DFT results

Formula  Symmetry  System  Theory  Remark  Result
orthorhombic molybdenum trisulphide  Imma, orthorhombic  under biaxial strain of -2% in the (001) plane  CHGNet 0.3.0 (machine-learned potential)  -  E_strain 5.121 meV/atom; direction-averaged in-plane stress σip (positive for tension) -1.865 GPa
cubic MgS2  Pa-3, cubic  under biaxial strain of +1% in the (001) plane  vdW-DF3-opt2  -  E_strain 1.554 meV/atom; direction-averaged in-plane stress σip (positive for tension) 1.297 GPa
wurtzite GaP  P63mc  +1.5% biaxial strain in the (11-20) plane  DFT-LDA  -  E_strain 5.392 meV/atom; direction-averaged in-plane stress σip (positive for tension) 2.869 GPa
sphalerite zinc(II) selenide  -  uniaxial strain ∥ [001]: -3%  SOGGA  -  E_strain 3.129 meV/atom; uniaxial normal stress (compression negative) -1.341 GPa
monoclinic KSnFI2  P21/m, monoclinic  under biaxial strain of -3% in the (001) plane  r²SCAN+D3(BJ)  -  E_strain 6.224 meV/atom; direction-averaged in-plane stress σip (positive for tension) -1.109 GPa
orthorhombic zinc metagermanate  Amm2, orthorhombic  uniaxial strain ∥ [010]: +1%  DFT-LDA  -  E_strain 0.904 meV/atom; uniaxial normal stress (compression negative) 2.129 GPa
WZ indium(III) phosphide  -  under biaxial strain of -0.8% in the (11-20) plane  CHGNet 0.3.0 (machine-learned potential)  -  E_strain 0.377 meV/atom; direction-averaged in-plane stress σip (positive for tension) -0.203 GPa
β-tin  I41/amd, tetragonal  ε = +3% along [110], all other strain components zero  PET-OMat-S (machine-learned potential)  -  E_strain 5.805 meV/atom; uniaxial normal stress (compression negative) 2.090 GPa
Sn7Se5Te2  R-3m  +4.5% shear strain between [11-20] and [0001]  SevenNet-0 (machine-learned potential)  -  E_strain 5.901 meV/atom; τ 1.502 GPa
tetragonal Mg4GeSe5  I4/m, tetragonal  +1.5% equibiaxial strain in (001), other strain components zero  MACE-MPA-0 (machine-learned potential)  -  E_strain 4.468 meV/atom; direction-averaged in-plane stress σip (positive for tension) 2.134 GPa
tetragonal Y2BiO2  I4/mmm, tetragonal  under biaxial strain of +2.4% in the (100) plane  GGA-PBEsol  doubtful  E_strain 6.964 meV/atom
tetragonal Sr2TiNbO6  I4/m, tetragonal  uniaxial strain ∥ [110]: +3%  MACE-MPA-0 (machine-learned potential)  -  E_strain 7.972 meV/atom; uniaxial normal stress (compression negative) 6.366 GPa
orthorhombic B2PAs  Pmc21, orthorhombic  +2.4% equibiaxial strain in (001), other strain components zero  PET-OMat-S (machine-learned potential)  -  E_strain 17.09 meV/atom; direction-averaged in-plane stress σip (positive for tension) 8.439 GPa
tetragonal AgPbSeF  P4/nmm, tetragonal  under biaxial strain of -1.5% in the (001) plane  r²SCAN  -  E_strain 2.564 meV/atom; direction-averaged in-plane stress σip (positive for tension) -1.384 GPa
monoclinic Rb2HfBr4I2  C2/m, monoclinic  uniaxial strain ∥ [010]: -2.4%  PET-OMat-S (machine-learned potential)  -  E_strain 0.858 meV/atom; uniaxial normal stress (compression negative) -0.295 GPa
hexagonal lithium peroxide  P63/mmc, hexagonal  under biaxial strain of +1.6% in the (0001) plane  r²SCAN  -  E_strain 1.654 meV/atom; direction-averaged in-plane stress σip (positive for tension) 3.413 GPa
rhombohedral PbB2SnO6  R-3, rhombohedral  uniaxial strain ∥ [0001]: +1%  optPBE-vdW  -  E_strain 0.198 meV/atom; uniaxial normal stress (compression negative) 0.708 GPa
orthorhombic K2Li2TiSe4  C222, orthorhombic  shear strain of +2.25% between the [100] and [001] directions  MS-PBEl  -  E_strain 0.614 meV/atom; τ 0.287 GPa
ThNF  R-3m  +2.25% biaxial strain in the (0001) plane  r²SCAN  -  E_strain 13.01 meV/atom; direction-averaged in-plane stress σip (positive for tension) 5.664 GPa
rhombohedral Be2Mg2Se3Te  R3m, rhombohedral  uniaxial strain ∥ [1-100]: +2%  r²SCAN  -  E_strain 1.808 meV/atom; uniaxial normal stress (compression negative) 1.227 GPa
tetragonal CdZnSe2  P-4m2, tetragonal  under biaxial strain of +1% in the (001) plane  DFT-LDA  -  E_strain 0.951 meV/atom; direction-averaged in-plane stress σip (positive for tension) 0.621 GPa
trigonal AlB2N3  P3m1, trigonal  under biaxial strain of +2% in the (11-20) plane  DFT-LDA  -  E_strain 12.99 meV/atom; direction-averaged in-plane stress σip (positive for tension) 13.88 GPa
rutile SnO2  P42/mnm  +3.6% uniaxial strain along [001]  rigid-ion Morse (force field)  -  E_strain 15.94 meV/atom; uniaxial normal stress (compression negative) 11.70 GPa
CdI2-type silicon disulfide  P-3m1, trigonal  uniaxial strain ∥ [11-20]: +0.5%  vdW-DF3-opt2  -  E_strain 0.262 meV/atom; uniaxial normal stress (compression negative) 0.927 GPa